Q: What does HSE give for Ca replacing Ga next to Ca replacing Ga (Ca_Ga–Ca_Ga) in alpha-gallium nitride (remark: the host may rearrange around Ca_Ga–Ca_Ga(+1))?
A: The E_bind (energy released on pairing) for E_F at the VBM is 0.68 eV.

Task: estimate the HSE result for the Si vacancy next to P replacing Si (Vac_Si–P_Si) in zircon-type hafnium silicate (remark: P_Si–v_Si can rearrange into a lower defect; v_Si(0) can rearrange into a lower defect; v_Si can rearrange into a lower defect).
Answer: E_bind (energy released on pairing) for neutral defects 4.73 eV

Task: estimate the r²SCAN result for the O self-interstitial next to F replacing O (O_i–F_O) in ordered Hf0.5Zr0.5O2 (Pc, monoclinic) (chemically ordered alloy) (remark: F_O–O_i(-1) has rearranged away from the named sites).
Answer: E_bind (energy released on pairing) for F_O^{+} + O_i^{2-} -> (F_O-O_i)^{-} 0.97 eV

Q: What does HSE give for Ta replacing Hf next to Sn replacing Hf (Ta_Hf–Sn_Hf) in baddeleyite-type hafnium oxide?
A: The E_bind (energy released on pairing) for Sn_Hf^{0} + Ta_Hf^{+} -> (Sn_Hf-Ta_Hf)^{+} is 0.10 eV and the E_bind (energy released on pairing) for Sn_Hf^{2-} + Ta_Hf^{+} -> (Sn_Hf-Ta_Hf)^{-} is 0.61 eV.

Q: What does HSE give for an oxygen–lanthanum divacancy (Vac_O–Vac_La) in hexagonal lanthanum oxide (remark: v_La–v_O(-5) may not be converged)?
A: The E_bind (energy released on pairing) for Vac_La^{3-} + Vac_O^{2-} -> (Vac_La-Vac_O)^{5-} is -0.59 eV.

Task: estimate the HSE result for N replacing O next to Ag replacing Zn (N_O–Ag_Zn) in wurtzite zinc oxide (remark: the host may rearrange around N_O(+3)).
Answer: E_bind (energy released on pairing) for E_F at the VBM 1.29 eV

Q: What does HSE give for N replacing O next to Cl replacing O (N_O–Cl_O) in beta-gallium oxide (C2/m, monoclinic)?
A: The E_bind (energy released on pairing) for E_F at midgap is 0.30 eV, the E_bind (energy released on pairing) for E_F at the CBM is 0.68 eV and the E_bind (energy released on pairing) for neutral defects is 2.39 eV.

Q: What does r²SCAN give for interstitial H next to Be replacing B (H_i–Be_B) in h-boron nitride (P63/mmc, hexagonal)?
A: The E_bind (energy released on pairing) for Be_B^{-} + H_i^{+} -> (Be_B-H_i)^{0} is 1.84 eV and the E_bind (energy released on pairing) for Be_B^{-} + H_i^{-} -> (Be_B-H_i)^{2-} is -0.50 eV.

Task: estimate the r²SCAN result for In on Cd's site next to P on Te's site in zinc-blende CdTe (F-43m).
Answer: E_bind (energy released on pairing) for In_Cd^{+} + P_Te^{-} -> (In_Cd-P_Te)^{0} 0.55 eV

Task: estimate the HSE result for Ga on Si's site next to interstitial H in α-quartz SiO2 (P3221).
Answer: E_bind (energy released on pairing) for Ga_Si^{0} + H_i^{+} -> (Ga_Si-H_i)^{+} 0.72 eV, E_bind (energy released on pairing) for Ga_Si^{-} + H_i^{+} -> (Ga_Si-H_i)^{0} 1.89 eV and E_bind (energy released on pairing) for Ga_Si^{-} + H_i^{-} -> (Ga_Si-H_i)^{2-} -0.94 eV

Task: estimate the HSE result for C on Al's site next to a vacancy of Al in α-Al2O3 (R-3c) (remark: v_Al(+3) can rearrange into a lower defect; the host may rearrange around v_Al(+3); v_Al can rearrange into a lower defect).
Answer: E_bind (energy released on pairing) for E_F at the VBM -0.13 eV

Q: What does HSE give for Y replacing Zr next to Ga replacing Zr (Y_Zr–Ga_Zr) in monoclinic zirconia (P21/c, monoclinic) (remark: the host may rearrange around Ga_Zr–Y_Zr(0); the host may rearrange around Ga_Zr(+2); the host may rearrange around Y_Zr(+1))?
A: The E_bind (energy released on pairing) for Fermi level at the host's own trapped hole's level is 1.14 eV.

Task: estimate the PBE0 result for C on O's site next to Ge on In's site in bixbyite In2O3 (Ia-3).
Answer: E_bind (energy released on pairing) for C_O^{2+} + Ge_In^{+} -> (C_O-Ge_In)^{3+} 1.02 eV

Q: What does PBE0 give for Be on Al's site next to Mg on Al's site in wurtzite AlN (P63mc)?
A: The E_bind (energy released on pairing) for Be_Al^{0} + Mg_Al^{0} -> (Be_Al-Mg_Al)^{0} is 0.17 eV, the E_bind (energy released on pairing) for Be_Al^{0} + Mg_Al^{-} -> (Be_Al-Mg_Al)^{-} is 0.08 eV and the E_bind (energy released on pairing) for Be_Al^{-} + Mg_Al^{-} -> (Be_Al-Mg_Al)^{2-} is -0.55 eV.

Q: What does PBE0 give for O on N's site next to interstitial H in Si2N2O (Cmc21) (remark: the host may rearrange around O_N–H_i(-2))?
A: The E_bind (energy released on pairing) for O_N^{-} + H_i^{-} -> (O_N-H_i)^{2-} is 0.35 eV.

Task: estimate the HSE result for an oxygen divacancy (Vac_O–Vac_O) in alpha-quartz germanium dioxide (remark: v_O–v_O(+4) may not be converged).
Answer: E_bind (energy released on pairing) for Fermi level at the host's own trapped hole's level 0.07 eV

Q: What does HSE give for interstitial C next to substitutional Zn (C_i–Zn_Si) in diamond cubic silicon (Fd-3m, cubic) (remark: Zn_Si–C_i(+1) can rearrange into a lower defect; Zn_Si–C_i(+1) has rearranged away from the named sites; the host may rearrange around Zn_Si–C_i(+1); Zn_Si–C_i can rearrange into a lower defect)?
A: The E_bind (energy released on pairing) for E_F at the VBM is 1.76 eV.

Q: What does HSE give for Ga on Sb's site next to Si on Sb's site in zinc-blende GaSb (F-43m) (remark: Ga_Sb(0) may not be converged)?
A: The E_bind (energy released on pairing) for E_F at the VBM is 0.03 eV and the E_bind (energy released on pairing) for neutral defects is 0.03 eV.

Q: What does r²SCAN give for interstitial H next to vanadium replacing Si in 4H-silicon carbide?
A: The E_bind (energy released on pairing) for V_Si^{+} + H_i^{+} -> (V_Si-H_i)^{2+} is 0.52 eV, the E_bind (energy released on pairing) for V_Si^{0} + H_i^{+} -> (V_Si-H_i)^{+} is 0.96 eV, the E_bind (energy released on pairing) for V_Si^{-} + H_i^{+} -> (V_Si-H_i)^{0} is 1.67 eV, the E_bind (energy released on pairing) for V_Si^{0} + H_i^{-} -> (V_Si-H_i)^{-} is 0.84 eV and the E_bind (energy released on pairing) for V_Si^{-} + H_i^{-} -> (V_Si-H_i)^{2-} is 0.35 eV.